First-principles data

[DFT-PBEsol] NiCu2Al2 in Cm: B0 = 151 GPa
[DFT-PBEsol] IrAlO4 in Cmmm: B0 = 241 GPa
[DFT-PBEsol] ordered In0.8Ga0.2As0.4Sb0.6 in Imm2: B0 = 48 GPa
[PET-MAD-S 1.6 (machine-learned potential)] AgPdAuSn4 in P2/m: B0 = 72 GPa
[DFT-PBEsol] ordered Sn0.25Ge0.75S0.25Te0.75 in Pm: B0 = 42 GPa
[DFT (r2SCAN)] LaY2BiTe2 in C2/m: B0 = 60 GPa
[DFT (r2SCAN)] NbZrTi2As2 in Cmcm: B0 = 157 GPa
[DFT (r2SCAN)] Mg4GaSn in P4/mmm: B0 = 46 GPa
[MACE-MPA-0 (machine-learned potential)] Pd10ZnAg in C2/m: B0 = 139 GPa
[r²SCAN+D3(BJ)] HfSe2 in R-3m: B0 = 34 GPa
[DFT-PBEsol] Hf2AsP in P63/mmc: B0 = 147 GPa
[DFT (r2SCAN)] CaAgCu2Ni2 in Imm2: B0 = 116 GPa